DFT results

With r²SCAN+rVV10, we obtain for the etch step HF(g) → F (on 1 Mo) + H (on 2 Mo) (HF splitting its H-F bond, starting over Mo and S) on monolayer MoS2, with one top S in 16 missing (1.40 nm² cell) a scissile F–H bond length in the transition structure of 1.18 Å and a lower bound for the imaginary wavenumber at the transition state of 777 1/cm.